Simulation summary

Si, osmium interstitial, charge -1, spin 1/2, about D2d symmetry, nucleus: Si with 4 Si at 2.35 to 2.36 Å, 4.49 Å from the atom with the most spin, mean of 8 alike
functional: HSE
remark: the isotropic part lacks core polarization
²⁹Si A-tensor principal component of least magnitude: -19.6 MHz
²⁹Si hyperfine parameter A2 (principal values ordered by magnitude): -20.5 MHz
²⁹Si principal hyperfine coupling constant of largest magnitude: -24.1 MHz

low quartz (SiO2), pair made of a tin-on-silicon substitution and the oxygen self-interstitial, charge +1, spin 1/2, about C1 symmetry, nucleus: Si with 4 O at 1.60 to 1.62 Å, 3.5 Å from the atom with the most spin
functional: HSE
remark: the isotropic part lacks core polarization
²⁹Si A-tensor principal component of least magnitude: 0.01 MHz
²⁹Si hyperfine parameter A2 (principal values ordered by magnitude): 0.89 MHz
²⁹Si principal hyperfine coupling constant of largest magnitude: 0.92 MHz

4H-SiC (space group P6_3mc, no. 186), pair made of a fluorine interstitial and a fluorine interstitial, 4H polytype, charge -1, spin 1/2, about Cs symmetry, nucleus: Si with 4 C at 1.81 to 1.90 Å, 1.81 Å from the atom with the most spin, mean of 2 alike
functional: HSE
remark: this charge is never the stable one; the isotropic part lacks core polarization
²⁹Si A-tensor principal component of least magnitude: 24.4 MHz
²⁹Si hyperfine parameter A2 (principal values ordered by magnitude): 24.7 MHz
²⁹Si principal hyperfine coupling constant of largest magnitude: 26.9 MHz

beta-Si3N4, germanium-on-nitrogen substitution, charge 0, spin 1/2, on the N site with 3 Si at a mean 1.73 Å, about C3h symmetry, nucleus: Si with 3 N at 1.71 to 1.73 Å and 1 Ge at 2.14 Å, 2.14 Å from the atom with the most spin, mean of 3 alike
functional: HSE
remark: this charge is never the stable one; the isotropic part lacks core polarization
²⁹Si A-tensor principal component of least magnitude: 29.1 MHz
²⁹Si hyperfine parameter A2 (principal values ordered by magnitude): 32.2 MHz
²⁹Si principal hyperfine coupling constant of largest magnitude: 36.1 MHz